DFT results

compound	symmetry	case	measured	theory	remark	result
MnFe2Pt4Ni5	No. 47	-	-	PET-OMat-S (machine-learned potential)	-	bulk modulus B0 177 GPa
PbSe	No. 194	-	PbSe (Fm-3m): hole mass = 0.34 m_e (weighted average)	WC	-	directional harmonic mean hole mass ⟨1/mh*⟩⁻¹ 0.242 m_0
AgCuAs2S2	No. 26	uniaxial [100] strain of -0.8%	-	PBEsol	-	lattice constant a 3.796 angstrom; lattice constant b 5.681 angstrom; cell length c 11.50 angstrom; D_calc 5.161 g cm⁻³; mean distance to the closest neighbouring atom 2.299 angstrom; shortest Cu–neighbor distance in the first coordination shell 2.262 angstrom
Pt2SiGe3	No. 8	-	-	PBEsol	-	D_calc 9.039 g cm⁻³; mean distance to the closest neighbouring atom 2.381 angstrom; lattice constant a 13.41 angstrom; lattice constant b 3.941 angstrom; cell length c 4.535 angstrom; interaxial angle β in the conventional cell 102.8 °
K2TaNbO6	No. 99	-1.6% (001) biaxial strain	-	PBE	doubtful	directional harmonic mean hole mass ⟨1/mh*⟩⁻¹ 1.570 m_0
TiPdSi	F-43m	-	-	PBE+SOC	-	isotropic Poisson ratio (VRH) 0.328; vL (polycrystal) 6.080 km s⁻¹; isotropic aggregate VS 3.078 km s⁻¹; ΘD (elastic) 400.4 K
InB7N8	No. 35	-	-	PBE+D3(BJ)	-	ΔEf -0.75 eV/atom
CuGaTi2O6	No. 146	uniaxial [1-100] strain of -0.8%	-	PBE	-	elastic strain energy 0.453 meV/atom; tension-positive uniaxial stress -1.586 GPa
Ir3O8	No. 65	-	-	MACE-MPA-0 (machine-learned potential)	-	volume per atom 11.4 Å3/atom
GePb3	No. 115	-	-	r2SCAN	-	average DOS within approximately ±0.2 eV of the Fermi level 0.238 states/eV per atom; average electron speed at the Fermi level 7.008 10⁵ m/s
PbHfO2S	No. 123	3 GPa	-	LDA	-	G_VRH 71.98 GPa; VRH Young's modulus 187.1 GPa; stiffness matrix element C11 377.5 GPa; stiffness matrix element C12 129.8 GPa; stiffness matrix element C13 44.17 GPa
Co3Pb2S2	No. 166	-	-	SevenNet-l3i5 (machine-learned potential)	-	stiffness matrix element C44 31.07 GPa; isotropic Poisson ratio (VRH) 0.340; vL (polycrystal) 3.620 km s⁻¹; isotropic aggregate VS 1.783 km s⁻¹; ΘD (elastic) 230.9 K
HfZrTi2S8	No. 156	+4.5% (0001) biaxial strain	-	optB88-vdW	-	elastic strain energy 39.89 meV/atom; average in-plane normal stress (+ tensile, − compressive) 6.296 GPa
CrNbO4	No. 109	-	-	PBE	-	magnetization M 0.50 μB per atom
HfTi2C3	I4/mmm	-	-	MACE-MPA-0 (machine-learned potential)	-	ΔEf -0.88 eV/atom
AgCuAl2	No. 99	+3% strain along [100], no Poisson relaxation	-	PBEsol	-	average DOS within approximately ±0.2 eV of the Fermi level 0.378 states/eV per atom; tension-positive uniaxial stress 3.955 GPa